## isolated Nb adatom on Rh(110)
PBEsol results
remark: the adatom is metastable, as it's lower once it enters or rearranges the surface
nearest-neighbor Rh distance at the lowest-energy site: 2.45 angstrom
adatom z coordinate at its ground-state site, with the clean surface's topmost atom at z = 0: 1.18 angstrom
Bader charge at the preferred adsorption site: 1.05 e
abs(m$_{s}$) of the adatom from Hirshfeld partitioning, lowest-energy adsorption site: 0.00 μB